DFT results

Q: What does r2SCAN on r2SCAN+rVV10 geometries give for an N atom (bonded to 2 C and Ge; one of 4 alike) of gaseous tetrakis(dimethylamino)germane (Ge(NMe2)4) (isolated, in vacuum)?
A: The ground-state q_Bader(N) is -1.30 e and the net Bader charge of the core-ionized nitrogen atom, core-hole charge included is -1.19 e.

Task: estimate the optB88-vdW//rev-vdW-DF2 result for adsorbed N2O on Ru(0001) with preadsorbed CO at 7.9 per nm² (simulation cell of 1.02 nm² in the surface plane) (remark: the same calculation in rev-vdW-DF2 missed its lab check on clean surfaces).
Answer: chemisorption or physisorption energy (negative if bound) -0.78 eV

Task: estimate the RPBE//r2SCAN+rVV10 result for pyrrole adsorbed on bare Cu(111) surface (lateral cell area: 0.88 nm²) (remark: not checked against measurements).
Answer: E_ads of the molecule (negative = bound) 0.37 eV

Q: What does DD-r2SCAN give for the C_Si-N_Si complex in Si-I (minimum-energy configuration at every charge state)?
A: The relaxation volume in charge state 0 is -35.4 Å³, the dE_f/dε for biaxial strain in the (001) plane, tension positive, q = 0 is 276 meV/%, the rate of change of the formation energy with uniaxial-stress tensile strain along [110], q = 0, lowest value over orientations is 32 meV/% and the strain derivative of the defect formation energy for uniaxial stress along [110] (tensile strain positive), charge state 0, maximum over defect orientations is 226 meV/%.

Q: What does scalar-relativistic Hartree-Fock give for an isolated pair of neutral Cu and Y atoms (lowest electronic state found, relative to the separate atoms) (remark: not checked against measurements)?
A: The energy relative to the separated atoms at R = 2 Å is 2.702 eV and the energy relative to the separated atoms at R = 2.2 Å is 1.386 eV.

Q: What does rev-vdW-DF2 give for the reaction Ti(CH3CH(CH3)O)3(NH2)* → Ti(CH3CH(CH3)OH)(CH3CH(CH3)O)2(NH)* on N/Ti-terminated TiN(100) (remark: this method puts whole depositions too far uphill)?
A: The reaction energy with each species adsorbed separately is 1.64 eV.

Q: What does RPBE on rescaled r2SCAN geometries give for cleavage through a sheet of Sn on Au sites in the (111) plane of Au [Fm-3m] (3.39 Sn per nm² or 1 per 4 primitive cells of the plane, neutral cell, cut between atomic planes 2.38 Å apart) (remark: not checked against measurements)?
A: The change in unrelaxed cleavage energy per Sn atom with respect to the pristine crystal is -0.54 eV, the ideal cleavage strength (rigid separation, estimated at the opening where the r2SCAN stress peaks) is 7.28 GPa and the relative shift of the maximum traction from the pure-crystal value, estimated at the opening of maximum traction in r2SCAN is -25.4 %.

Q: What does r2SCAN meta-GGA give for an In atom (bonded to 5 O; 3.51 Å from the defect) at interstitial H (charge -1; as a hydroxyl; nearest metals In at 2.4 Å, In at 2.6 Å, In at 2.6 Å, Ga at 2.7 Å and In at 3.0 Å) in amorphous InGaZnO_x (In/Ga/Zn molar ratio 5/1/3) (remark: such values missed their lab check, which had only other elements; a learned potential made the glass; the structure isn't a minimum in HSE06; it may ionize in a larger cell; metals trap two of the electrons, and in HSE06 such forms are almost never as stable as charge +1)?
A: The ¹¹⁵In NQCC (C_Q) is -204 MHz and the η_Q is 0.31.